Simulation summary

Within DFT (r2SCAN), Ti2O2(SO4)(OH)2·2H2O (C2/c) is found to have a magnetic moment per atom of 0.00 μ_B/atom.
Ni on the Cu site (Ni_Cu) in LiCuHgSiS4 (I-4) was studied in the study of a defect (r²SCAN, against HSE06's band edges), where its defect formation energy E_f (E_F at midgap, most favorable chemical potentials) equals 0.58 eV.
Within r²SCAN+rVV10, Y2Bi4S9 (C2/m) is found to have an atomic volume of 26.0 Å³ per atom.
Y8Ge5Sb (I-4) was studied in r²SCAN+rVV10, where its E_form equals -1.05 eV/atom.